{"compound": "pristine molybdenum (110) substrate", "system": "Ta atom (bonded to 4 N, and to Mo of the surface) of intact adsorbed Ta(NtBu)(NEt2)3, at a coverage of 0.65/nm²", "method": "PBEsol ΔSCF on r2SCAN+rVV10 geometries", "remark": "its lab check passed, but had no case like this; its calibration, in a metal, may not carry over; less sure for a transition metal in a compound", "Ta 4f7/2 core-level binding energy relative to EF (calibrated against one experimental peak) [eV]": 23.17}
{"compound": "α-Al2O3", "space_group": "R-3c, #167", "system": "interstitial W, spin state with total moment 1 μB for defect charge +1 and 0 μB for defect charge 0", "method": "HISS", "remark": "such values missed their lab check", "emission bandwidth at 0 K for electron capture by a center of charge +1 [eV]": 0.74, "0 K emission peak width (FWHM) for capture of a VBM hole by the 0 charge state [eV]": 0.75}
{"compound": "Ir(Me-amd)(CO)2 adsorbed on Ir(111) precovered with 5.6 CO per nm²", "system": "1.61 nm² cell, Me-amd: N,N'-dimethylacetamidinate", "method": "rev-vdW-DF2", "nearest-neighbour distance from adsorbate Ir to surface Ir [Å]": 2.56, "closest N(ads)–Ir(surf) contact [Å]": 2.15, "closest C(ads)–Ir(surf) contact [Å]": 2.00, "longest Ir–N bond in the adsorbed species [Å]": 2.21, "longest C–N bond in the adsorbed species [Å]": 1.48, "d(C–C) in the adsorbate [Å]": 1.49}
{"compound": "Ge", "system": "Sb–vacancy pair, spin state with total moment 1 μB for defect charge 0 and 2 μB for defect charge -1", "method": "HSE06", "remark": "the spin is unsure; depends on the cell's size; from an extrapolated curve; such values missed their lab check", "reorganization energy in charge state 0, from the optimized geometry of charge state -1 [eV]": 0.04, "Huang-Rhys parameter for charge state 0, from the relaxed geometry of charge state -1": 5.8}
{"compound": "monoclinic HfO2", "space_group": "P21/c, #14", "system": "Si dopant on a Hf site complexed with a Ta dopant on a Hf site, most favourable atomic arrangement for each defect charge", "method": "HSE06", "remark": "not checked against measurements", "minimum principal component of the elastic dipole tensor, charge state -1, Fermi level at the valence band maximum (positive for expansion) [eV]": -5.7, "intermediate principal value of the elastic dipole tensor (positive = expansive) for charge state -1, Fermi level at the VBM [eV]": 5.5, "maximum principal elastic dipole, charge -1, EF − E_VBM = 0 (positive for expansion) [eV]": 9.1}
{"compound": "gas-phase reaction HfCl3(OiPr) → HfCl3(OH) + propene", "method": "PBE0-D3(BJ)", "remark": "not checked against measurements", "single-step entropy of the transition state relative to the reactants at 298 K and 1 bar [J/(mol K)]": 9}
{"compound": "ordered Hf0.5Zr0.5O2", "space_group": "Pc, #7", "system": "Mg dopant on a Hf site complexed with an O monovacancy, at an O site coordinated by 2 Hf and 1 Zr (mean distance 2.11 Å), magnetic moment 1 μB in charge state +1 and 0 μB in charge state 0", "method": "HISS", "remark": "one charge is never the lowest (negative U); such barriers missed their lab check, and real ones can be far lower", "electron capture barrier from Marcus theory (initial charge state +1) [eV]": 2.24}
{"compound": "bare Ru(0001)", "system": "C atom (in C14H17Ru; bonded to 2 H and C, and to 2 Ru of the surface) of the adsorbed product of the step Ru(EtCp)2 → C14H17Ru* + H* (Ru(EtCp)2 dissociates at a C-H bond of an ethyl's CH3), coverage 0.99 per nm²", "method": "RPBE ΔSCF on r2SCAN+rVV10 geometries", "remark": "not checked against measurements; the product may have lower forms", "core-level C 1s binding-energy shift (relative to C bonded to H, 2 C and Ru in gaseous Ru(EtCp)2, the lower in binding energy of 2 such, after adding the adsorbate-free surface's work function) [eV]": -0.54}
{"compound": "Pt on Si's site near the interface of pseudomorphic Si0.75Ge0.25 on Si(001)", "system": "2.1 Å into the Si0.75Ge0.25 from interface 1, at a site bonded to 4 Si", "method": "HSE06", "remark": "one site in one model", "total spin magnetisation in charge state 0 [Bohr magnetons]": 0.00, "shortest bond distance from the Pt atom, to a neighbouring Si, charge state 0 [Å]": 2.336, "IAO charge of the Pt atom, charge state 0 [e]": 0.26}
{"compound": "surface step Al(C2H5)2Cl* → Al(C2H5)Cl* + C2H5* on aluminum/copper-terminated θ-CuAl2(101)", "method": "optB88-vdW//rev-vdW-DF2", "remark": "the same calculation in rev-vdW-DF2 missed its lab check; the saddle is mainly another motion than the bond's breaking", "reaction barrier measured from the adsorbed reactant [eV]": 0.45, "energy of the activated complex relative to the reactant in the gas phase [eV]": -1.08}
{"compound": "amorphous In-Zn oxide (In:Zn = 1:3)", "system": "O atom (bonded to 1 In and 3 Zn; 2.94 Å from the defect) at an O vacancy (charge +2; the missing O was bonded to 1 In and 2 Zn; nearest metals Zn at 2.2 Å, In at 2.2 Å, Zn at 2.2 Å, Zn at 2.5 Å and Zn at 2.8 Å)", "method": "HSE06 on r2SCAN geometries", "remark": "such values missed their lab check; a learned potential made the glass", "oxygen-17 quadrupolar coupling C_Q [MHz]": -3.20}
{"compound": "TiSi2", "space_group": "Cmcm, #63", "system": "Ga dopant on a Si site, energetically preferred site among the inequivalent ones", "method": "r2SCAN", "net Bader charge of gallium [e]": -0.20, "magnetic moment on the Ga atom [Bohr magnetons]": 0, "relaxation volume ΔV_rel [Å^3]": 2.1, "shortest Ga-Si interatomic distance [Å]": 2.53, "shortest Ga-Ti interatomic distance [Å]": 2.70}
{"compound": "gas-phase ion-pair formation e⁻ + Fe(chd)(CO)3 → Fe(CO)3⁻ + chd⁺ + e⁻", "system": "chd: 1,3-cyclohexadiene", "method": "r2SCAN-D4//ωB97X-D3(BJ)", "remark": "not checked against measurements; the double hybrid and the other functionals disagree; a ground state's spin is unsure", "0 K thermochemical threshold energy [eV]": 8.55}
{"compound": "m-ZrO2 (-111) slab in vacuum (P21/c, 6 cation layers)", "system": "bare, doped with 1 Al for Zr and 1 F for O per 44 Å² cell, dopants in the middle layers", "method": "r2SCAN+rVV10", "remark": "not checked against measurements", "shortest d(Al–F) [Å]": 1.90, "change in bond vectors far from the dopant atoms (mean) [Å]": 0.04}
{"compound": "the reaction Ni(tmeda)Cl2* → NiCl2* + tmeda* on Ni/Si-terminated NiSi(111) precovered with 5.2 CH3 per nm²", "system": "1.54 nm² cell, tmeda: tetramethylethylenediamine", "method": "harmonic transition-state theory on RPBE//rev-vdW-DF2", "remark": "DFT didn't follow the whole path; may be too fast, as any rise to the separated fragments isn't counted; may be bound too weakly, as this method favours another spin", "log10 of the reactive sticking coefficient at 300 °C, neglecting site blocking by the layer": -23.7}
{"compound": "Gd:HfO2 in the antipolar Pbca phase, 6.25 cation% Gd, with compensating V_O on 1.56% of O sites", "system": "+2% biaxial strain relative to the polar phase's (001) plane, lowest-energy orientation for this phase, one Hf30Gd2O63 SQS cell", "method": "PBEsol", "remark": "not checked against measurements", "energy relative to the polar orthorhombic Pca2_1 film [meV per formula unit]": -20.0}